Calculations on the etch step (*N)2(*NH)SiH + HF(g) + HF(g) → (*N)(*NH)SiHF + *NH + HF(g) (HF breaking the Si-N back bond (to *N), with a second HF as the proton's relay) on β-Si3N4(0001) with 6.0 Si-H and 6.0 NH per nm² (1.50 nm² cell) with HSE06-D3(BJ)//r²SCAN+rVV10 with a ωB97M-V cluster correction (remark: not checked against measurements) yield an energy of co-adsorption of both molecules prior to reaction (exothermic negative) of -0.90 eV, an overall reaction energy (isolated reactants to isolated products) of 0.01 eV and an energy of the adsorbed products relative to the separated reactants of -0.35 eV. With r²SCAN with half a core hole, we obtain for an O atom (neighbours Ga at 2.02 Å (which has 5 O), In at 2.08 Å (6 O), In at 2.14 Å (6 O), In at 2.64 Å (6 O)) in amorphous In-Ga-O with In:Ga = 3:1 (defect-free, quenched sample 5, 1 eV broadening, energy scale calibrated to ZnO's measured peak) (remark: such values missed their lab check; a learned potential made the glass) an O K-edge absorption onset at a cross section of 0.25 Mb of 531.21 eV, a centroid energy of the O K-edge absorption spectrum between 528 and 548 eV of 538.75 eV, an oxygen K-edge absorption peak energy (1st of 3 peaks) of 533.7 eV, an E$_{peak}$ (O K-edge XAS, 2nd of 3 peaks) of 537.2 eV and a hν at O K-edge XAS peak 3 of 3 of 540.8 eV. Calculations on the reaction RhCp(CO)2* → Rh(cyclo[CCHCHCHCH])(CO)2* + H* on Rh(211) precovered with 7.9 NH per nm² (1.78 nm² cell) with r²SCAN+rVV10//rev-vdW-DF2 (remark: the same calculation in rev-vdW-DF2 missed its lab check on clean surfaces' barriers; an adsorbate's ring lies on the surface, and has nearly left its metal; the barrier may be too low, as DFT didn't follow the whole path; DFT didn't follow the whole path; the saddle is mainly another motion than the bond's breaking; the slab's lower magnetic state isn't used) yield a barrier height from the adsorbed reactant to the transition state of 1.13 eV. With ωB97X-D3(BJ), we obtain for gaseous Ir(SiH2Cl)(C2H4)(acac)Cl (acac: acetylacetonate) a μ of 5.23 D. With HSE06 ΔSCF on r²SCAN+rVV10 geometries, we obtain for an O atom (bonded to C, and to 2 Hf of the surface) of intact adsorbed CoCp(CO)2 on bare, unpassivated (001) surface of the monoclinic polymorph of HfO$_{2}$ (coverage 0.95 per nm²) (remark: its lab check passed, but had no case like this; the surface is metastable, as it has a lower form; a bond of the surface opens; less sure, as electrons probably drifted into a level that the hole pulls down) an O 1s BE (vs. E$_{vac}$ of the adsorbate-free surface, one-point calibration to experiment) of 537.63 eV and an O 1s relative binding energy (substrate line set to zero) of 1.58 eV. With LAK ΔSCF on r²SCAN geometries, we obtain for an In atom (neighbours O at 2.11, 2.16, 2.17, 2.17 and 2.30 Å; H at 1.82 Å; nearest metal Zn at 3.16 Å; 1.82 Å from the defect) at interstitial H (charge -1; as H on metal; nearest metals In at 1.8 Å, Zn at 1.9 Å, Zn at 2.5 Å, Zn at 3.0 Å and Zn at 3.0 Å) in amorphous In-Ga-Zn-O (In:Ga:Zn = 1:3:6) (remark: not checked against measurements; a learned potential made the glass; usually not the lowest form at this charge; without the cell's charged background, about 0.2 eV higher per unit of positive charge) an indium 3d core-level binding energy minus its mean value in the film without defects of -0.69 eV. Calculations on a S$_{N}$-F$_{N}$ pair in hexagonal GaN (charge +1, atom: Ga with 2 N at 1.96 Å, 1 S at 2.38 Å, 1 F at 2.41 Å and 1 Ga at 2.49 Å, 2.4 Å from the defect) with HSE06 ΔSCF on r²SCAN geometries (remark: such values missed their lab check, which had only other elements) yield a binding-energy shift of the Ga 2p photoemission peak from its position in the defect-free material of 0.17 eV. With LAK on r²SCAN geometries, we obtain for an In atom (bonded to 5 O; 3.65 Å from the defect) at an O vacancy holding one H (charge -1; as H on metal; the missing O was bonded to 3 Zn; nearest metals Zn at 1.7 Å, Zn at 1.7 Å, Zn at 2.8 Å, Zn at 3.1 Å and In at 3.1 Å) in amorphous In-Zn-O with In:Zn = 1:2 (remark: such values missed their lab check, which had only other elements; a learned potential made the glass; it may ionize in a larger cell; metals trap two of the electrons, and in HSE06 such forms are almost never as stable as charge +1; includes a lasting rearrangement of the glass; the sign means little, as η is near 1) an indium-115 quadrupolar coupling C_Q of -274 MHz. Calculations on a C atom (in a molecule with no bond to the surface; bonded to O and 2 C; one of 2 alike) of intact adsorbed 2,2,6,6-tetramethyl-3,5-heptanedione (enol) on hydroxylated α-Al2O3(0001), with 15.3 bridging OH per nm² (coverage 0.73 per nm²) with PBEsol ΔSCF on r²SCAN+rVV10 geometries (remark: its lab check passed, but had no case like this; less sure, as electrons probably drifted into a level that the hole pulls down) yield a C 1s BE (vs. E$_{vac}$ of the adsorbate-free surface, one-point calibration to experiment) of 291.84 eV. With HSE06, we obtain for SiO$_{2}$/GaN(1$\bar{1}$00) interface with a nearby nitrogen vacancy (4.4 Å into the GaN from interface 1, at a site bonded to 4 Ga) (remark: one site in one model; a metastable level; this method missed its lab check) a vertical charge transition level above the GaN VBM (charge +2 → +1) of 1.33 eV, a relaxation energy after the vertical transition from charge +2 to +1 of 0.95 eV, a vertical charge transition level above the GaN VBM (charge +1 → +2) of -0.38 eV, a relaxation energy after the vertical transition from charge +1 to +2 of 0.76 eV and a ΔQ between the relaxed geometries of charge states +2 and +1 of 3.9 amu^½ Å. With r²SCAN molecular dynamics, we obtain for one impact of a neutral 50 eV Ar atom on amorphous SiO$_{2}$ with Si-CH$_{3}$ at a density of 4.1 nm⁻² (incident along the normal, on a line that passes 0.98 Å from H 1.2 Å above the top and 1.54 Å from H 1.4 Å above the top, slab at 0 K) (remark: not checked against measurements; the slab is thin for this impact; a longer run might end differently; one trajectory, not a mean; a learned potential made the glass) a final number of broken substrate bonds of 0.00. Calculations on the etch reaction LaF3(s) + 2 CH3CN(g) → LaF3(CH3CN)2(g) of bulk LaF$_{3}$ crystal [P-3c1] with rev-vdW-DF2//r²SCAN+rVV10 (remark: only r2SCAN+rVV10 has a lab check's verdict) yield an energy change of the overall reaction per etched atom of 2.48 eV.